{"formula": "monoclinic NaSe₈Ti₅", "sg": "C2/m, no. 12", "xc": "PBEsol", "electronic density of states near the Fermi level (within about 0.4 eV) [states/eV per atom]": 0.648}
{"formula": "tetragonal GeLi₂MgTe₄", "sg": "I-4, no. 82", "case": "Sb substituting for Te, sublattice concentration 1/16", "xc": "r2SCAN", "substitution energy [eV]": 1.74}
{"formula": "rhombohedral Ga₂I₆Sn", "sg": "R3, no. 146", "case": "isolated sheet, 2L", "xc": "r2SCAN+D3(BJ)", "VBM depth below vacuum [eV]": 5.98}
{"formula": "tetragonal Co₂Ga₂Y", "sg": "P4/nmm, no. 129", "xc": "PBEsol", "a-axis lattice constant [Å]": 4.026, "lattice parameter c [Å]": 9.565, "density [g/cm^3]": 7.415, "average nearest-neighbour interatomic distance [Å]": 2.487, "shortest interatomic distance d_min [Å]": 2.337}
{"formula": "monoclinic ordered Mg₀.₅Cd₀.₅Te", "sg": "Cm, no. 8", "case": "(010) surface, 6.9 Å thin film", "xc": "HSE06", "VBM depth below vacuum [eV]": 5.99}
{"formula": "FePt3", "sg": "P4/mmm", "case": "Hf substituting for Fe, 1 in 8", "xc": "r2SCAN", "electronic density of states near the Fermi level (within about 0.4 eV) [states/eV per atom]": 0.678, "spin polarisation in the vicinity of the Fermi level [%]": -2.18, "total spin moment ms of the cell [Bohr magnetons]": 5.272, "maximum atom-resolved spin moment [Bohr magnetons]": 3.644}
{"formula": "cubic Ba₂CoO₆U", "sg": "Fm-3m, no. 225", "case": "In substituting for Co, sublattice concentration 1/4", "xc": "PBEsol", "remark": "doubtful", "electronic density of states near the Fermi level (within about 0.4 eV) [states/eV per atom]": 0.521, "spin polarisation in the vicinity of the Fermi level [%]": -49.85}
{"formula": "Sc5Ir4Pd", "sg": "P4/mmm", "case": "(110) surface, 8.9 Å film", "xc": "optB86b-vdW", "remark": "doubtful: it includes the strain energy of another functional's geometry", "surface energy per unit area [J/m2]": 2.03}
{"formula": "tetragonal AsBaSc", "sg": "P4/nmm, no. 129", "xc": "HISS", "calculated band gap [eV]": 0.00}
{"formula": "Heusler GaPd₂Sc", "case": "(110) surface, 11.1 Å thin film", "xc": "r2SCAN", "average nearest-neighbour interatomic distance [Å]": 2.683, "film thickness t from the outermost nuclear positions [Å]": 9.104, "shortest interatomic distance d_min [Å]": 2.616}
{"formula": "monoclinic Al₂CaLaSi₂", "sg": "C2/m, no. 12", "xc": "r2SCAN", "Debye temperature from elastic constants [K]": 435.8}
{"formula": "tetragonal Al₄AuPd", "sg": "P4/mmm, no. 123", "case": "(101) surface, 6.9 Å thin film", "xc": "r2SCAN", "surface energy per unit area [J/m2]": 1.26}